First-principles data

- GaAs(110) (clean surface), W atom (bonded to 6 F, and to As of the surface) of intact adsorbed WF6, coverage 0.74 per nm²: r2SCAN ΔSCF on r2SCAN+rVV10 geometries (remark: not checked against measurements; less sure, as electrons probably drifted into a level that the hole pulls down; less sure for a transition metal in a compound) core-level W 4f7/2 binding-energy shift (relative to W bonded to 6 F in gaseous WF6) -4.79 eV, final-state (screening) part of the W 4f7/2 shift (relative to W bonded to 6 F in gaseous WF6) -3.72 eV